Simulation summary

According to ωB97M-V/SMD//B3LYP-D4, the aqueous cleavage of the Si-O bond of SiF3-OSi(OH)2F (a cluster model of SiO2) by H3PO4 (3 further explicit waters, etchant at 1 mol/L, associative path) (remark: this method missed its lab check) has an electronic energy of the reactant complex relative to the isolated reactants of -59.7 kJ mol⁻¹, a relative electronic energy of TS1 (Si–O bond forming, separated reactants = 0) of -54.6 kJ mol⁻¹, an electronic energy change from the separated reactants to the first intermediate (adduct) of -75.7 kJ mol⁻¹, an E_elec of the Si–O bond-forming transition state TS2 relative to the sum of the isolated reactant energies of -43.4 kJ mol⁻¹, an electronic energy of the second intermediate (adduct) relative to the isolated reactants of -78.6 kJ mol⁻¹ and a ΔE(TS3, H transfer) relative to isolated reactants of -56.7 kJ mol⁻¹.